Within r2SCAN, monoclinic Sr₃BaGe₂ [P2₁/m] is found to have a formation enthalpy of -0.65 eV/atom.
Within r2SCAN+rVV10, the cubic In₆Pd₄IrLi₅ (111) surface [F-43m] is found to have a specific surface energy of 1.04 J m⁻².
tetragonal Al₅BeZn₅Mg₄Li₄NaTe₂₀ [I-4] was studied in r2SCAN, where its volume equals 30.4 Å³ per atom.
Within r2SCAN, tetragonal Ru₆Gd₂CsSi₄As₂ [I4/mmm] (remark: the magnetic order is undecided) is found to have a magnetic moment per atom of 0.95 μ_B/atom.
the tetragonal Cu₂IrRh (001) surface [P4mm] was studied in r2SCAN, where its specific surface energy equals 1.77 J m⁻².
orthorhombic SnZnRu [Cmcm] was studied in r2SCAN, where its formation enthalpy equals -0.02 eV/atom.
rhombohedral Sn₁₀In₃Zn₃Ni₈ [R3m] was studied in r2SCAN, where its elastic shear modulus equals 41 GPa and its elastic modulus equals 108 GPa.
Within r2SCAN, monoclinic Ni₅B₂ [C2/c] is found to have a volume of 9.1 Å³ per atom.
tetragonal TaHf₂ScC₄ [P4/mmm] was studied in r2SCAN, where its magnetic moment per atom equals 0.00 μ_B/atom.
orthorhombic Co₂GeSe [Pmc2₁] was studied in r2SCAN+rVV10, where its B0 equals 121 GPa.
hexagonal SnCsP [P6₃mc] was studied in r2SCAN, where its B0 equals 29 GPa.
tetragonal Zn₄Ni₈Ca [I4/mmm] was studied in r2SCAN, where its elastic shear modulus equals 58 GPa and its elastic modulus equals 153 GPa.
Gd2Cr3O12 [C2/c] was studied in r2SCAN, where its B0 equals 76 GPa.
the monoclinic AgTa₅ (001) surface [C2/m] was studied in r2SCAN, where its specific surface energy equals 0.85 J m⁻².
rhombohedral Ti₈C₃N₄ [R-3m] was studied in r2SCAN, where its magnetic moment per atom equals 0.00 μ_B/atom.
monoclinic WTiKCs₄O₃F₉ [Pm] was studied in r2SCAN, where its magnetic moment per atom equals 0.00 μ_B/atom.
TaMo3Au2 [P21/m] was studied in r2SCAN, where its mass density equals 14.41 g/cc, its energy above the lowest-energy combination of other phases equals 77 meV/atom, its cohesive energy of the solid equals 5.27 eV/atom and its density of states at the Fermi level equals 0.54 per eV per atom.
Within r2SCAN, cubic AlRe₂Mo [Fm-3m] is found to have a calculated band gap Eg of 0.00 eV.
Within HSE06, CaMg2Al6O12 [P-6] is found to have a calculated minimum direct energy gap of 5.16 eV, a mass density of 3.97 g/cc and an energy above the lowest-energy combination of other phases of 76 meV/atom.
Within r2SCAN, cubic Fe₄BaSb₁₂ [Im-3] is found to have a maximum on-site magnetic moment of 1.48 μ_B, a μ0M of 0.00 T, an abs((N_↑ − N_↓)/(N_↑ + N_↓)) at EF of 0.00 % and an energy gain of the FM state over the most stable alternative spin configuration of -44 meV per magnetic atom.
Cs4Rb2C32Te9 [Pmm2] was studied in r2SCAN+rVV10, where its volume equals 20.9 Å³ per atom.
monoclinic Y₃SrSi₄ [P2₁/m] was studied in r2SCAN, where its average formation energy E_f for a vacancy set equals 1.70 eV.
tetragonal CuBi₂O₆ [I4/m] was studied in r2SCAN (remark: the magnetic order is undecided), where its maximum on-site magnetic moment equals 0.70 μ_B, its μ0M equals 0.00 T and its energy gain of the FM state over the most stable alternative spin configuration equals -1 meV per magnetic atom.
monoclinic TaLa₂LiO₆ [P2₁/c] was studied in r2SCAN, where its elastic shear modulus equals 57 GPa and its elastic modulus equals 145 GPa.
monoclinic SnCdAg₂Se₂S₂ [Pc] was studied in r2SCAN+rVV10, where its calculated band gap Eg equals 0.70 eV.
triclinic TcSn₄Hg₃Ag₇LiTe₈Se₈ [P1] was studied in HSE06, where its calculated band gap Eg equals 0.54 eV.
Within r2SCAN, Zr2GaSi2Sb [Cmcm] is found to have a mass density of 6.26 g/cc, an energy above the lowest-energy combination of other phases of 136 meV/atom, a cohesive energy of the solid of 4.95 eV/atom and a density of states at the Fermi level of 0.43 per eV per atom.
triclinic Mo₁₂Lu₇GdO₄₈ [P1] was studied in r2SCAN, where its formation enthalpy equals -2.69 eV/atom.
Within r2SCAN+rVV10, monoclinic BiTl₃I₆ [P2₁/c] is found to have a B0 of 16 GPa.
A neutral W vacancy in 2H-WSe2 [P63/mmc] was studied in r2SCAN+rVV10, where its change in total cell magnetization due to one vacancy equals 0.00 μ_B.
monoclinic Ti₃O₃N₂ [C2/m] was studied in HSE06, where its calculated minimum direct energy gap equals 3.07 eV, its mass density equals 4.16 g/cc and its energy above the lowest-energy combination of other phases equals 58 meV/atom.
the tetragonal NiCo₂Ti (110) surface [P4/mmm] was studied in r2SCAN, where its specific surface energy equals 2.76 J m⁻².